With PBEsol, we obtain for AlZr$_2$C MAX phase a bulk modulus of 133 GPa. With r²SCAN+rVV10, we obtain for a (11$\bar{2}$0)-oriented CuPt-ordered AlGaAs$_2$ surface a semilocal electron affinity of 3.85 eV and a semilocal ionisation energy of 5.36 eV. With HSE06, we obtain for rhombohedral NaTlTi$_4$P$_6$O$_{24}$ [R$\bar{3}$, rhombohedral] a computed least direct gap of 4.00 eV, a computed band gap with spin-orbit coupling of 3.95 eV, a density of 3.54 g/cm³ and an energy above competing phases of 7 meV/atom. With r²SCAN+rVV10, we obtain for monoclinic GaCa$_2$GeN [P2$_1$/m, monoclinic] an elongation of the equilibrium shape of 1.08, a flatness of the equilibrium shape of 1.118, a share of the equilibrium shape on its main form of face of 25 %, a mean surface energy of the equilibrium shape of 0.94 J/m², a formation energy of a 5 nm particle of -0.723 eV per atom and a sphericity of the equilibrium shape of 0.91. With r2SCAN, we obtain for a (21$\bar{3}$0)-oriented hexagonal ZrHf surface [P$\bar{6}$m2, hexagonal] a surface energy of 1.94 J/m2. With r2SCAN, we obtain for AgZn2Al2 [R-3m] a bulk modulus of 97 GPa. Calculations on orthorhombic GaCd$_2$CuTe$_4$ [Pmn2$_1$, orthorhombic] with r²SCAN+rVV10 yield a density of 5.89 g/cm³, an energy above competing phases of 23 meV/atom and a cohesive energy of 2.86 eV/atom. With r2SCAN, we obtain for Fe3Co4Si [I-4m2] a mean surface energy of the equilibrium shape of 2.417 J/m², a flatness of the equilibrium shape of 1.03, an elongation of the equilibrium shape of 1, a sphericity of the equilibrium shape of 0.96 and a formation energy of a 5 nm particle of 0.048 eV per atom. With r2SCAN, we obtain for rhombohedral Zr$_3$O$_2$ [R$\bar{3}$c, rhombohedral] a computed band gap of 0.00 eV. With r²SCAN+rVV10, we obtain for orthorhombic Sc$_3$SbS [Pnma, orthorhombic] a density of 4.65 g/cm³, an energy above competing phases of 22 meV/atom, a cohesive energy of 5.10 eV/atom and a states at Fermi level of 0.50 per eV per atom. Calculations on cubic cesium silicofluoride (Cs$_2$SiF$_6$) [Fm$\bar{3}$m, cubic] with r²SCAN+rVV10 yield a shear modulus of 8 GPa and a Young's modulus of 21 GPa. Calculations on La3TiO6 [Cmc21] (double counting: following, kelvin: 600) with r²SCAN+DMFT at 600 K, paramagnetic yield a paramagnet's largest lasting local moment along one axis by DMFT of 0.93 μB.